Calculated properties

r²SCAN predicts that orthorhombic Cl3F3Tl2V (Fmm2) has a ΔEf of -2.04 eV per atom. SevenNet-l3i5 (machine-learned potential) predicts that monoclinic Al7CoNi4Pt2 (Pm) (remark: doubtful: it relaxed to a cell whose proportions differ from the given one's by over 8%) has a ΔEf of -0.75 eV per atom. PET-OMat-S+D3(BJ) (machine-learned potential) gives hexagonal BeLa3LuS7 (P63) a ΔEf of -2.05 eV per atom. HSE predicts that triclinic AgAu3C4N4S4 (P1) has a ΔEf of 0.24 eV per atom. r²SCAN predicts that orthorhombic Al2InN3 (Imm2) has a ΔEf of -1.07 eV per atom. GGA-PBEsol gives monoclinic Al4Cu3InNi2 (Cm) a ΔEf of -0.28 eV per atom. MS-PBEl gives orthorhombic B3W2 (Imm2) (remark: doubtful: it includes the strain energy of another functional's geometry) a ΔEf of -0.23 eV per atom. SevenNet-0 (machine-learned potential) predicts that orthorhombic B4Fe has a ΔEf of -0.26 eV per atom. mBEEF gives tetragonal ordered Hf0.5Ti0.5Ag5 (I4/mmm) a ΔEf of 0.01 eV per atom. HSE predicts that triclinic Cu3NbO8Ta (P1) (remark: not the ground state) has a ΔEf of -1.86 eV per atom. SevenNet-0 (machine-learned potential) predicts that Li2NbO3 (C2/m) has a ΔEf of -2.31 eV per atom. PET-OMAD-S (machine-learned potential) predicts that Nb4V2Mo3 (P-3m1) has a ΔEf of -0.06 eV per atom. PET-MAD-S 1.6 (machine-learned potential) gives Cs3RbTl2Cl10 (Pmm2) a ΔEf of -1.64 eV per atom. SevenNet-l3i5 (machine-learned potential) gives tetragonal IrNiSb2Sr (P4/nmm) a ΔEf of -0.50 eV per atom. rMS-RPBEl predicts that CoSe (R-3m) (remark: doubtful: it includes the strain energy of another functional's geometry) has a ΔEf of -0.05 eV per atom. When CoSe (P63/mmc) is measured, the formation enthalpy is -14.6 kcal/mol (298 K). PET-OMAD-S (machine-learned potential) predicts that monoclinic In9Rh2 (P21/c) has a ΔEf of -0.24 eV per atom. HSE predicts that monoclinic As4Ca2In2Sr (C2/m) has a ΔEf of -0.92 eV per atom. LDA gives tetragonal PdRh2Ru (P4/mmm) (remark: doubtful: it includes the strain energy of another functional's geometry) a ΔEf of 0.04 eV per atom. HSE gives hexagonal Hf2Zr7 (P-62m) (remark: doubtful: it includes the strain energy of another functional's geometry) a ΔEf of 0.04 eV per atom. SG4 predicts that orthorhombic ordered ZnP0.5As1.5 (Cmc21) (remark: doubtful: it includes the strain energy of another functional's geometry) has a ΔEf of 0.01 eV per atom. HSE gives orthorhombic La2LuO4Te2Y (Amm2) a ΔEf of -3.12 eV per atom. optB86b-vdW predicts that trigonal LaPd2Sb2Zr (P-3m1) (remark: doubtful: it includes the strain energy of another functional's geometry) has a ΔEf of -0.93 eV per atom. r2SCAN+rVV10 gives SrNiH6 (R-3m) a ΔEf of -0.34 eV per atom. LDA predicts that Sc6Ru4CuAu (I4/mmm) (remark: doubtful: it includes the strain energy of another functional's geometry) has a ΔEf of -0.62 eV per atom.